Calculated properties

rev-vdW-DF2 predicts that C2H6* → 2 CH3* on Cu(111) (remark: this method missed its lab check) has an activation barrier from the adsorbed reactant of 2.84 eV and an energy of the transition state relative to the gas-phase reactant of 2.64 eV. r2SCAN+rVV10//rev-vdW-DF2 gives the bond scission of adsorbed (CH3)2NNH2 that gives CH3N(CH2)NH2* and H* on molybdenum (110) (remark: the same calculation in rev-vdW-DF2 missed its lab check) an activation barrier from the adsorbed reactant of 0.52 eV and an energy of the transition state relative to the gas-phase reactant of -1.46 eV. rev-vdW-DF2 predicts that the elementary step CH2C(C)CC(CH)CH* + * → CH2C(C)CCCH* + CH* on Ru(10-15) (remark: this method missed its lab check) has an activation barrier from the adsorbed reactant of 0.62 eV. rev-vdW-DF2 predicts that the surface dissociation step CH3C(N)N* + * → CH3CN* + N* on Al/Co-terminated CoAl(110) (remark: this method missed its lab check) has an activation barrier from the adsorbed reactant of 1.26 eV. optB88-vdW//rev-vdW-DF2 gives the reaction SiBrCl2* → SiCl2* + Br* on Si-terminated hexagonal MoSi2(10-11) (remark: the same calculation in rev-vdW-DF2 missed its lab check; the surface itself rearranges) an activation barrier from the adsorbed reactant of 0.14 eV. r2SCAN+rVV10//rev-vdW-DF2 predicts that the elementary step CHCC* + * → CH* + C2* on Co(0001) (remark: the same calculation in rev-vdW-DF2 missed its lab check) has an activation barrier from the adsorbed reactant of 1.14 eV. r2SCAN+rVV10//rev-vdW-DF2 gives cleavage of iodine from surface-bound AlH(CH3)I, with AlH(CH3) and I both staying adsorbed, on Al3Ti(110) terminated by aluminum (remark: the same calculation in rev-vdW-DF2 missed its lab check) an activation barrier from the adsorbed reactant of 0.08 eV and an energy of the transition state relative to the gas-phase reactant of -2.03 eV. RPBE//rev-vdW-DF2 predicts that H atom transfer from adsorbed CH2CH to the Si-terminated C54-TiSi2(111) surface, leaving C2H2* has an activation barrier from the adsorbed reactant of 0.73 eV. rev-vdW-DF2 gives the reaction Ni(Cp)* → Ni(cyclo[CCHCHCHCH])* + H* on Ni/Si-terminated NiSi(010) (axes b < a < c) (remark: this method missed its lab check) an activation barrier from the adsorbed reactant of 1.39 eV. rev-vdW-DF2 predicts that the reaction CH3CHCHC* → CH2CHCHC* + H* on Si-terminated ZrSi2(021) (axes c < a < b) (remark: this method missed its lab check) has an activation barrier from the adsorbed reactant of 1.41 eV. optB88-vdW//rev-vdW-DF2 predicts that the bond scission of adsorbed CHC(CF3)O that gives CC(CF3)O* and H* on rhodium (211) (remark: the same calculation in rev-vdW-DF2 missed its lab check) has an activation barrier from the adsorbed reactant of 0.19 eV. rev-vdW-DF2 predicts that scission of SiH2Cl* into SiHCl* and H* on the (011) face of PtSi terminated by Si (axes b < a < c) (remark: this method missed its lab check) has an activation barrier from the adsorbed reactant of 0.50 eV.